N hopping between interstitial positions in TaSi2 (tantalum disilicide) (P6222, No. 180) (in the fastest direction, within the (001) plane, under 1 bar of N2, as if the solution stayed dilute and no compound formed) was studied in r2SCAN + harmonic transition-state theory (remark: not checked against measurements; a lower path may have been missed), where its log10 of the permeability in atoms/(m s) (100 °C) equals -19.5, its log10 of the permeability in atoms/(m s) (400 °C) equals -2.9 and its log10 of the permeability in atoms/(m s) (800 °C) equals 4.8. Within RPBE + harmonic transition-state theory on rescaled r2SCAN geometries and vibrations, Cl hopping between interstitial positions in Ni3Si (trinickel silicide) (Pm-3m, No. 221) (under 1 bar of Cl2, as if the solution stayed dilute and no compound formed) (remark: not checked against measurements; the small cell strains the interstitial, raising its energy; the small cell strains the saddle, raising its energy; reaching this path from the most stable site may cost more) is found to have a log10 of the permeability in atoms/(m s) (100 °C) of -67.6, a log10 of the permeability in atoms/(m s) (400 °C) of -29.6 and a log10 of the permeability in atoms/(m s) (800 °C) of -12.0. Ar migration by the interstitial mechanism in RuSi (Pm-3m) (at rest Ar takes a site of Si and pushes that atom out, under 1 bar of Ar, as if the solution stayed dilute and no compound formed) was studied in r2SCAN+rVV10 + harmonic transition-state theory on rescaled r2SCAN geometries and vibrations (remark: not checked against measurements; the small cell strains the interstitial, raising its energy; the small cell strains the saddle, raising its energy), where its log10 of the permeability in atoms/(m s) (100 °C) equals -189.0, its log10 of the permeability in atoms/(m s) (400 °C) equals -98.0 and its log10 of the permeability in atoms/(m s) (800 °C) equals -55.8. Within PBEsol + harmonic transition-state theory on rescaled r2SCAN geometries and vibrations, S migration by the interstitial mechanism in RhSi (Pnma) (on the way S takes a site of Si and pushes that atom out, in the fastest direction, along [010], under 1 bar of S2, as if the solution stayed dilute and no compound formed) (remark: not checked against measurements) is found to have a log10 of the permeability in atoms/(m s) (100 °C) of -37.6, a log10 of the permeability in atoms/(m s) (400 °C) of -13.1 and a log10 of the permeability in atoms/(m s) (800 °C) of -1.6. Within r2SCAN + harmonic transition-state theory, S hopping between interstitial positions in TiAl3 (titanium trialuminide) (I4/mmm, No. 139) (in the fastest direction, within the (001) plane, under 1 bar of S2, as if the solution stayed dilute and no compound formed) (remark: not checked against measurements; one saddle of the network is mostly a move of host atoms, with an assumed prefactor) is found to have a log10 of the permeability in atoms/(m s) (100 °C) of -10.9, a log10 of the permeability in atoms/(m s) (400 °C) of 1.6 and a log10 of the permeability in atoms/(m s) (800 °C) of 7.4. F hopping between interstitial positions in VSi2 (vanadium disilicide) (P6222, No. 180) (in the fastest direction, along [001], under 1 bar of F2, as if the solution stayed dilute and no compound formed) was studied in PBEsol + harmonic transition-state theory on rescaled r2SCAN geometries and vibrations (remark: not checked against measurements; reaching this path from the most stable site may cost more), where its log10 of the permeability in atoms/(m s) (100 °C) equals -8.6, its log10 of the permeability in atoms/(m s) (400 °C) equals 3.2 and its log10 of the permeability in atoms/(m s) (800 °C) equals 8.8. O migration by the interstitial mechanism in Nb4N3 (I4/mmm) (at rest O takes a site of N and pushes that atom out, in the fastest direction, within the (001) plane, under 1 bar of O2, as if the solution stayed dilute and no compound formed) was studied in r2SCAN + harmonic transition-state theory (remark: not checked against measurements; the lowest interstitial has a host atom off its site, which may take a high barrier to reach; in the undisturbed crystal it would dissolve less, bind to vacancies more strongly and perhaps move faster; one saddle of the network is mostly a move of host atoms, with an assumed prefactor; a lower path may have been missed; reaching this path from the most stable site may cost more; beyond the dilute limit, so only a formal value), where its log10 of the permeability in atoms/(m s) (100 °C) equals 8.5, its log10 of the permeability in atoms/(m s) (400 °C) equals 12.8 and its log10 of the permeability in atoms/(m s) (800 °C) equals 14.8. Within r2SCAN+rVV10 + harmonic transition-state theory on rescaled r2SCAN geometries and vibrations, S hopping between interstitial positions in Mo3Si (trimolybdenum silicide) (Pm-3n, No. 223) (under 1 bar of S2, as if the solution stayed dilute and no compound formed) (remark: not checked against measurements) is found to have a log10 of the permeability in atoms/(m s) (100 °C) of -55.4, a log10 of the permeability in atoms/(m s) (400 °C) of -22.7 and a log10 of the permeability in atoms/(m s) (800 °C) of -7.5. Within RPBE + harmonic transition-state theory on rescaled r2SCAN geometries and vibrations, F migration by the interstitial mechanism in MoSi2 (I4/mmm) (in the fastest direction, within the (001) plane, under 1 bar each of HF and H2, as if the solution stayed dilute and no compound formed) (remark: not checked against measurements) is found to have a log10 of the permeability in atoms/(m s) (100 °C) of -60.7, a log10 of the permeability in atoms/(m s) (400 °C) of -25.7 and a log10 of the permeability in atoms/(m s) (800 °C) of -9.3. Within r2SCAN + harmonic transition-state theory, B hopping between interstitial positions in TaN (tantalum nitride) (P-62m, No. 189) (at rest B takes a site of N and pushes that atom out, in the fastest direction, along [001], under 1 bar each of B2H6 and H2, as if the solution stayed dilute and no compound formed) (remark: not checked against measurements; one saddle of the network is mostly a move of host atoms, with an assumed prefactor) is found to have a log10 of the permeability in atoms/(m s) (100 °C) of -60.4, a log10 of the permeability in atoms/(m s) (400 °C) of -20.9 and a log10 of the permeability in atoms/(m s) (800 °C) of -2.5. Within PBEsol + harmonic transition-state theory on rescaled r2SCAN geometries and vibrations, P migration by the interstitial mechanism in Ta (Im-3m) (under 1 bar of P2, as if the solution stayed dilute and no compound formed) (remark: not checked against measurements; beyond the dilute limit, so only a formal value) is found to have a log10 of the permeability in atoms/(m s) (100 °C) of 13.1, a log10 of the permeability in atoms/(m s) (400 °C) of 15.3 and a log10 of the permeability in atoms/(m s) (800 °C) of 16.4. Within PBEsol + harmonic transition-state theory on rescaled r2SCAN geometries and vibrations, Cl migration by the interstitial mechanism in Mo2C (Pbcn) (in the fastest direction, along [001], under 1 bar each of HCl and H2, as if the solution stayed dilute and no compound formed) (remark: not checked against measurements; the lowest interstitial has a host atom off its site, which may take a high barrier to reach; in the undisturbed crystal it would dissolve less, bind to vacancies more strongly and perhaps move faster; the small cell strains the saddle, raising its energy; one saddle of the network is mostly a move of host atoms, with an assumed prefactor; reaching this path from the most stable site may cost more) is found to have a log10 of the permeability in atoms/(m s) (100 °C) of -69.5, a log10 of the permeability in atoms/(m s) (400 °C) of -31.2 and a log10 of the permeability in atoms/(m s) (800 °C) of -13.4. Within r2SCAN + harmonic transition-state theory, F hopping between interstitial positions in IrSi (iridium monosilicide) (Pnma, No. 62) (at rest F takes a site of Si and pushes that atom out, in the fastest direction, along [010], under 1 bar of F2, as if the solution stayed dilute and no compound formed) (remark: not checked against measurements; the barrier along one axis is at rougher settings; one hop wasn't confirmed by a DFT saddle, so a barrier may be higher) is found to have a log10 of the permeability in atoms/(m s) (100 °C) of 3.8, a log10 of the permeability in atoms/(m s) (400 °C) of 9.7 and a log10 of the permeability in atoms/(m s) (800 °C) of 12.6.